r²SCAN run on Zn₂CdMgTe₄ (No. 160), Cd_{Zn}× center (site 1 of 2), 32 atoms/cell finished: mean outward shift of the defect site's first shell of neighbours = 0.128 Å, largest shift of a host atom = 0.161 Å
BEEF-vdW run on Zn₂AgBa (No. 166) finished: density of states within about 0.4 eV of the Fermi level = 0.694 states/eV per atom
HSE run on AlInZn₃Se₆ (No. 146), V_{Se}× center (next to 1 Al, 1 In and 1 Zn), 33-atom supercell, referenced to the pure elements finished: formation energy = 2.62 eV
optPBE-vdW run on Zn₂HgCdSe₄ (No. 25), Li_{Hg} center, 1 in every 4 substituted (remark: doubtful: it includes the strain energy of another functional's geometry) finished: substitution energy = -1.36 eV
GGA-PBEsol run on (010) PbLiCsSe₂ surface (No. 12), d_slab = 9.0 Å finished: ionization potential = 3.65 eV
r²SCAN run on (101) Y₂BaO₂ surface (No. 139), d_slab = 7.7 Å finished: mean distance to the nearest neighbour = 2.512 Å, distance between the film's outermost nuclei = 5.988 Å, shortest distance between two atoms = 2.160 Å
optPBE-vdW run on rock-salt TaC (Fm-3m) finished: density of states within about 0.4 eV of the Fermi level = 0.328 states/eV per atom
PET-OMat-S (machine-learned potential) run on Cd₂MgSSe₂ (No. 71) finished: lowest optical phonon at the zone centre (negative if imaginary) = 45.78 cm⁻¹
DFT-LDA run on HfZr3Co4Ni4In4 (P-43m) (remark: doubtful) finished: volume = 14.5 Å³/atom
HSE run on ScRu2Ga2 (P4/mbm), neutral Sc vacancy, 30-atom cell finished: density of states within about 0.4 eV of the Fermi level = 0.242 states/eV per atom
GGA-PBEsol run on Al₄Mn, (110)-oriented film, parent-cubic {210} orientation, thickness of about 9 Å, with replacement of the outermost aluminum by thallium finished: work function = 4.11 eV
HSE run on Hf4ZnGa (P4/mcc), (101) surface, 8.1 Å film finished: density of states within about 0.2 eV of the Fermi level = 0.756 states/eV per atom
r²SCAN run on PbLi₂GeCl₆ (No. 146), Sb_{Ge} center, 1 in every 4 substituted finished: net spin moment of the cell = 1 μB, largest spin moment on one atom = 0.400 μB
DFT-LDA run on HfZr3S8, sheet finished: ionization potential = 6.62 eV
HSE run on (001) Y₂Ge₃ surface (No. 71), d_slab = 8.3 Å finished: work function = 2.20 eV
GGA-PBEsol run on In₂Ti₈C₃N₃ (No. 164), W_{Ti} center (next to 6 C), 12.5% W-doped finished: density of states within about 0.4 eV of the Fermi level = 0.401 states/eV per atom
HSE12 run on (001) CsC₂N₅ surface (No. 15), d_slab = 6.0 Å finished: electron affinity = 1.25 eV
r²SCAN run on (010) WSb₂S surface (No. 12), d_slab = 7.9 Å finished: mean distance to the nearest neighbour = 2.545 Å, distance between the film's outermost nuclei = 6.910 Å, shortest distance between two atoms = 2.254 Å
PBEsol+D3 run on Ga₂AgNaS₄ (No. 82), Ag_{Ga}× center (site 1 of 2), 32-atom supercell, referenced to the pure elements (remark: doubtful: it includes the strain energy of another functional's geometry) finished: formation energy = 3.76 eV
HSE run on Sr2GeO4 (P21/m), (010) surface, 14.6 Å film finished: theoretical band gap = 4.89 eV
GGA-PBEsol run on L12 FeNi₃, Ru_{Ni} center, 1 in every 24 substituted (remark: doubtful) finished: net spin moment of the cell = 37.02 μB
HSE run on LiNaN₆ (No. 10) (remark: doubtful: it includes the strain energy of another functional's geometry) finished: energy of mixing from LiN3 and NaN3 in the C2/m structure = 14.05 meV/atom
r²SCAN+D3(BJ) run on Mo2Ga2C (P63/mmc), V substituting for Mo, 25% V finished: density of states within about 0.4 eV of the Fermi level = 0.441 states/eV per atom
optB86b-vdW run on orthorhombic antimony trisulfide, Na_{Sb} center (3-fold site), 1 in every 16 substituted (remark: doubtful: it includes the strain energy of another functional's geometry) finished: substitution energy = 0.10 eV
GGA-PBEsol run on (112̄0) Y₂CN₂O₂ surface (No. 164), d_slab = 7.4 Å finished: ionization potential = 4.74 eV
r²SCAN run on InNiO3 (Pnma), (001) surface, 10.2 Å film finished: surface energy = 1.51 J/m2
HSE run on Ti₅O₂, (001)-oriented film, ca. 8 Å thick, outermost titanium exchanged for hafnium finished: theoretical band gap = 0.00 eV
r²SCAN run on Al₂Ag₂Co (No. 107) finished: volume = 14.8 Å³/atom
SevenNet-0 (machine-learned potential) run on (100) CrW₃B₄ surface (No. 44), d_slab = 4.6 Å finished: surface energy = 3.13 J/m2
HSEsol run on InPdCa₂ (No. 123) finished: density of states within about 0.4 eV of the Fermi level = 0.431 states/eV per atom
HISS run on (100) Cu₂BaSb₂ surface (No. 129), d_slab = 6.9 Å finished: work function = 4.15 eV
r²SCAN run on AlPt₉Nb₂ (No. 123), Zn_{Pt} center (site 3 of 4), 1 in every 18 substituted finished: lattice constant a = 3.955 Å, lattice constant c = 11.78 Å, mean distance from the doped site to its 12 nearest neighbours = 2.779 Å, change in volume per atom = -0.271 %